Compound; System; Functional; Remark; Most stable defect charge state at the valence-band edge of 4H-SiC [e]; q at EF = E_CBM (4H-SiC) [e]
near-interface O vacancy in polar-face SiO2/4H-SiC interface model 3; a-SiO2, 2.7 Å from interface 1 with the Si-terminated (0001) face of 4H-SiC, 2-Si-bonded site; HSE06; "one site in one model; shallow levels aren't counted"; 2; 0.00